Simulation summary

r2SCAN+rVV10 predicts that LiZn2ScS4 (P3m1) has a volume of 19.6 Å³/atom.

r2SCAN+rVV10 gives Bi2Te3 (C2/m) (no spin) a theoretical least direct gap of 0.85 eV. In experiments on Bi2Te3 (R-3m), the smallest direct gap is 0.18 eV.

r2SCAN gives CoRhGe (Pnma) a largest atomic moment of 1.29 μB, a magnetisation of 0.45 T, a size of the spin polarisation at Fermi level of 66 % and a lead of parallel spins over the best other order of 13 meV per magnetic atom.

r2SCAN+U gives CoPdZrO6 (P312) a net magnetic moment of 0.00 μB/atom.